DFT results

RPBE//rev-vdW-DF2 gives AlH(CH3)Cl(ads) on RuAl(110) with Al/Ru termination (remark: the same calculation in rev-vdW-DF2 missed its lab check on binding energies) a free energy of adsorption with harmonic vibrational contributions at 200 °C and 10 Pa of -0.80 eV, a free energy of adsorption with harmonic vibrational contributions at 300 °C and 10 Pa of -0.54 eV and a free energy of adsorption with harmonic vibrational contributions at 400 °C and 10 Pa of -0.29 eV.

RPBE//rev-vdW-DF2 gives CH2CHCHCCH2 adsorbed on Al/Cu-terminated η2-CuAl(001) (axes b < c < a) (remark: the same calculation in rev-vdW-DF2 missed its lab check on binding energies) a free energy of adsorption with harmonic vibrational contributions at 200 °C and 10 Pa of 0.08 eV, a free energy of adsorption with harmonic vibrational contributions at 300 °C and 10 Pa of 0.39 eV and a free energy of adsorption with harmonic vibrational contributions at 400 °C and 10 Pa of 0.69 eV.

rev-vdW-DF2 gives CH3CHCH2 on the (111) surface of platinum (remark: this method missed its lab check on binding energies) a free energy of adsorption with harmonic vibrational contributions at 200 °C and 10 Pa of -0.16 eV, a free energy of adsorption with harmonic vibrational contributions at 300 °C and 10 Pa of 0.11 eV and a free energy of adsorption with harmonic vibrational contributions at 400 °C and 10 Pa of 0.38 eV.

r2SCAN+rVV10//rev-vdW-DF2 gives Al(iPr-amd)Cl2 adsorbed on Al/Cu-terminated θ-CuAl2(101) (iPr-amd: N,N'-diisopropylacetamidinate) (remark: the same calculation in rev-vdW-DF2 missed its lab check on binding energies) a free energy of adsorption with harmonic vibrational contributions at 200 °C and 10 Pa of 0.21 eV, a free energy of adsorption with harmonic vibrational contributions at 300 °C and 10 Pa of 0.52 eV and a free energy of adsorption with harmonic vibrational contributions at 400 °C and 10 Pa of 0.84 eV.

r2SCAN+rVV10//rev-vdW-DF2 predicts that acetylacetone (Hacac) adsorbed on the Ir(100) surface (Hacac: acetylacetone (enol)) (remark: the same calculation in rev-vdW-DF2 missed its lab check on binding energies) has a free energy of adsorption with harmonic vibrational contributions at 200 °C and 10 Pa of -1.20 eV, a free energy of adsorption with harmonic vibrational contributions at 300 °C and 10 Pa of -0.88 eV and a free energy of adsorption with harmonic vibrational contributions at 400 °C and 10 Pa of -0.56 eV.

rev-vdW-DF2 gives cyclo-CH2CH2CH2CH2CHCH adsorbed on the Si/Ti-terminated Ti5Si3(0001) surface (remark: this method missed its lab check on binding energies; the program warned about an electronic state) a free energy of adsorption with harmonic vibrational contributions at 200 °C and 10 Pa of -0.53 eV, a free energy of adsorption with harmonic vibrational contributions at 300 °C and 10 Pa of -0.25 eV and a free energy of adsorption with harmonic vibrational contributions at 400 °C and 10 Pa of 0.04 eV.

rev-vdW-DF2 predicts that AlH2(CH2CHCH2)* on Al-terminated NiAl(100) (remark: this method missed its lab check on binding energies; some starts fell apart, so it may be short-lived) has a free energy of adsorption with harmonic vibrational contributions at 200 °C and 10 Pa of -1.84 eV, a free energy of adsorption with harmonic vibrational contributions at 300 °C and 10 Pa of -1.54 eV and a free energy of adsorption with harmonic vibrational contributions at 400 °C and 10 Pa of -1.24 eV.

optB88-vdW//rev-vdW-DF2 gives SiH3Br adsorbed on the TiSi2 (131) facet terminated by silicon and titanium (C54 structure, a axis shortest, c axis longest) (remark: the same calculation in rev-vdW-DF2 missed its lab check on binding energies; some starts fell apart, so it may be short-lived) a free energy of adsorption with harmonic vibrational contributions at 200 °C and 10 Pa of -0.40 eV, a free energy of adsorption with harmonic vibrational contributions at 300 °C and 10 Pa of -0.15 eV and a free energy of adsorption with harmonic vibrational contributions at 400 °C and 10 Pa of 0.09 eV.